Simulation summary

Ga5Ni6Zn [P-6m2, no. 187] / r2SCAN / bulk modulus 143 GPa
Al2N4Sr3 [Pnna, no. 52] / r2SCAN+U ΔSCF, scaled to measurement / estimated energy of Ce³⁺'s lowest 4f-5d absorption 2.27 eV
Nb4S7SbTa2 [Pm, no. 6] / r2SCAN / bulk modulus 79 GPa
Bi3GaO6 [Cmc21] / r2SCAN+rVV10 / net magnetic moment 0.00 μB per atom